HSE06 gives indium substituting for cadmium in Ba₂CdSe₃ in Pnma (1 in 8) (remark: doubtful: it includes the strain energy of another functional's geometry) a ΔE_sub of 1.17 eV. r2SCAN+D3(BJ) predicts that cobalt substituting for selenium in 2H β-gallium selenide (1 in 16) has a ΔE_sub of 4.27 eV. SevenNet-0 (machine-learned potential) predicts that tellurium substituting for selenium (4-fold site) in Bi₂Se₃O₁₀ in C2/c (1 in 6) has a ΔE_sub of -0.15 eV. PBEsol gives lanthanum substituting for uranium (next to 2 Fe and 12 Si) in U₃Fe₂Si₇ in P2/m (1 in 6) a ΔE_sub of 0.52 eV. AM05 gives titanium substituting for barium in BaZrO₃ (barium zirconate) in I4/mcm (1 in 6) (remark: doubtful: it includes the strain energy of another functional's geometry) a ΔE_sub of 4.06 eV. HSE06 predicts that sulfur substituting for tellurium (site 1 of 3) in Sc₄SiTe₃ in P2/c (1 in 12) (remark: doubtful: it includes the strain energy of another functional's geometry) has a ΔE_sub of -1.11 eV. PET-OMAD-S (machine-learned potential) predicts that niobium substituting for zirconium (site 1 of 2) in HfZrSe₂Te₂ in P3m1 (1 in 6) (remark: doubtful: it includes the strain energy of another functional's geometry) has a ΔE_sub of 1.68 eV. BEEF-vdW predicts that gold substituting for nickel (site 3 of 3) in CoPt₂Ni in Cm (1 in 12) (remark: doubtful: it includes the strain energy of another functional's geometry) has a ΔE_sub of 0.69 eV. SOGGA predicts that copper substituting for germanium in Fe₃Ge in Pm-3m (1 in 8) (remark: doubtful: it includes the strain energy of another functional's geometry) has a ΔE_sub of 0.36 eV. PET-OMat-S (machine-learned potential) predicts that P substituting for Se (site 2 of 2) in a sheet of Mo2SSe2Te (1 in 12) has a ΔE_sub of 0.97 eV. GAM predicts that tantalum substituting for tungsten (10-fold site) in WAl₄ in Cm (1 in 6) (remark: doubtful: it includes the strain energy of another functional's geometry) has a ΔE_sub of -0.29 eV. BEEF-vdW predicts that lead substituting for indium (site 3 of 6) in In₆AsSb₅ in P1 (1 in 18) (remark: doubtful: it includes the strain energy of another functional's geometry) has a ΔE_sub of 0.64 eV. BEEF-vdW gives gold substituting for molybdenum (site 2 of 2) in α-nickel molybdate (1 in 4) (remark: doubtful: it includes the strain energy of another functional's geometry) a ΔE_sub of 9.97 eV. PBEsol gives sulfur substituting for antimony (site 5 of 5) in In₇P₂Sb₅ in P1 (1 in 10) (remark: doubtful) a ΔE_sub of -0.36 eV. HSE06 predicts that Al substituting for Ga (site 4 of 6) in Ga2PSb in P1 (1 in 12) (remark: doubtful: it includes the strain energy of another functional's geometry) has a ΔE_sub of -0.24 eV. r2SCAN predicts that Nb substituting for Ta in Ba3LaTa2O9 in P-3m1 (1 in 6) has a ΔE_sub of 0.34 eV. LDA gives germanium substituting for antimony in Ba₆PtSb₂ in P31m (1 in 6) (remark: doubtful: it includes the strain energy of another functional's geometry) a ΔE_sub of 1.07 eV. MS-B86bl predicts that mercury substituting for zinc in Mg₃Sc₂Au₂Zn in P-4m2 (1 in 4) (remark: doubtful: it includes the strain energy of another functional's geometry) has a ΔE_sub of -0.31 eV. PET-OMAD-S (machine-learned potential) gives B substituting for Se (site 1 of 2) in Sc8As3PSe4 in R-3m (1 in 8) a ΔE_sub of 3.66 eV. PET-OMat-S (machine-learned potential) gives selenium substituting for phosphorus in YNiP₂ in I-4m2 (1 in 18) a ΔE_sub of 0.33 eV. PBEsol gives nickel substituting for platinum (4-fold site) in Sr₂RuPt₃Ge₄ in P-4m2 (1 in 9) (remark: doubtful: it relaxed to a cell whose proportions differ from the given one's by over 8%) a ΔE_sub of 0.98 eV. PBEsol predicts that sulfur substituting for phosphorus (8-fold site) in La₂Cu₂P₃ in P-1 (1 in 12) has a ΔE_sub of -0.56 eV. r2SCAN predicts that nickel substituting for iron in La₂FeIn₈ in P4/mmm (1 in 4) (remark: not the ground state) has a ΔE_sub of -0.97 eV. r2SCAN+rVV10 gives Re substituting for Si (site 2 of 2) in SiSe2 in P21/c (1 in 8) (remark: doubtful: it includes the strain energy of another functional's geometry) a ΔE_sub of 2.74 eV. PET-MAD-S 1.6 (machine-learned potential) predicts that strontium substituting for barium (18-fold site) in Ba₃Ga₅ in P6₃/mmc (1 in 12) has a ΔE_sub of 0.39 eV. r2SCAN gives bromine substituting for sulfur (next to 1 Ag, 2 Y and 1 Zr) in YAgZrS₄ in Imma (1 in 16) a ΔE_sub of 0.16 eV. r2SCAN predicts that calcium substituting for tantalum in M'-yttrium tantalate (1 in 4) has a ΔE_sub of 8.45 eV. r2SCAN predicts that Li substituting for Mg (13-fold site) in Mg3Sc4Cu in P4/mmm (1 in 12) has a ΔE_sub of 0.56 eV. LDA predicts that Co substituting for Cu in CuGa5 in I4/mcm (1 in 4) (remark: doubtful: it includes the strain energy of another functional's geometry) has a ΔE_sub of -1.30 eV. r2SCAN predicts that tellurium substituting for sulfur (site 2 of 4) in Hg₃Zn₄S₇ in I-4m2 (1 in 14) has a ΔE_sub of 0.78 eV. optB88-vdW predicts that tantalum substituting for niobium in KNbO₃ (potassium niobate) in Amm2 (1 in 8) (remark: doubtful: it includes the strain energy of another functional's geometry) has a ΔE_sub of -0.56 eV. LAK gives Zn substituting for Be in BeAg2SnSe4 in I-42m (1 in 4) (remark: doubtful: it includes the strain energy of another functional's geometry) a ΔE_sub of -0.25 eV.